DFT results

Compound; System; Method; Bond length N-C [Å]; Bond length N-Sn [Å]; Height above the adsorbate-free surface's top heavy atom [Å]
bare MgO(100); N atom (bonded to 2 C and Sn) of intact adsorbed Sn(NMe2)4, coverage 0.71 per nm²; r2SCAN+rVV10; 1.44; 2.11; 4.7